DFT results

At the SevenNet-l3i5 (machine-learned potential) level, ordered Zr0.5Ti0.5Pd3 in P6_3/mmc shows a formation enthalpy of -0.72 eV per atom.

At the HSE06 level, a neutral vacant As site (site 3 of 3) in ordered AlP0.25As0.75 in Pmn2_1 (32-atom simulation cell, with respect to the elemental phases) (remark: doubtful: it includes the strain energy of another functional's geometry) shows a formation energy of 4.50 eV.

According to r2SCAN, a neutral vacant Si site (site 4 of 5) in Si5C7 in Pm (24-atom host supercell) has a computed maximum gap around the Fermi energy of 1.147 eV and a computed energy of the lowest unoccupied state relative to the highest occupied state of 1.147 eV.

According to LAK, substitutional Nb on the Pt site (site 1 of 2) in TiSnPt2S8 in P2/m (substituted fraction x = 1/4) (remark: doubtful: it includes the strain energy of another functional's geometry) has an energy of substitution of -1.38 eV.

At the BLYP level, the (11-20) surface plane of BaAgF6 in R-3m (film thickness 3.8 Å) shows a work function φ of 7.43 eV.

According to LDA, a sheet of Janus SnSSe in P3m1 (3 layers) has a directional harmonic mean hole mass ⟨1/mh*⟩⁻¹ of 0.658 m_0.

At the r2SCAN level, the (001) surface of Zr2ZnC in Cmcm (9.1 Å film) shows a ⟨dNN⟩ of 2.359 Å, a film thickness (nucleus to nucleus) of 6.954 Å and a minimum atomic pair distance r_min of 2.250 Å.

According to r2SCAN, the (010) surface plane of Ti6WIr5 in Cmmm (film thickness 12.9 Å) has a ⟨dNN⟩ of 2.628 Å, a film thickness (nucleus to nucleus) of 11.07 Å and a minimum atomic pair distance r_min of 2.527 Å.

At the r2SCAN level, the (101) surface plane of Zr4PtSi in P4/mcc (film thickness 4.2 Å) shows a work function φ of 3.70 eV.

At the PET-MAD-S 1.6 (machine-learned potential) level, the (100) surface of Sr2ZnSb2 in Cmc21 (9.2 Å film) shows a surface energy per unit area of 0.80 J/m2.

At the optPBE-vdW level, the (001) surface plane of V4SbSe8 in F-43m (film thickness 5.1 Å) shows a total magnetic moment per atom of 0.56 Bohr magnetons per atom.

According to HSE06, the (001) surface of Ni4Au2Si7 in C2/m (14.9 Å film) has a work function φ of 4.97 eV.